Calculations on AgAuS4 (No. 13) with LC-ωPBE yield a theoretical band-gap energy of 5.63 eV. With MACE-MPA-0 (machine-learned potential), we obtain for CaPbO3 (Pnma) an atomic volume of 14.1 Å³/atom. With rMS-RPBEl, we obtain for ZnZr5Sb3 (No. 193) a N(E) within ~0.4 eV of E_F of 0.505 states/eV per atom. With r²SCAN, we obtain for the (100) surface of Ca2Pd2Bi (C2/c) (4.9 Å film) an E_surf of 0.89 J/m^2.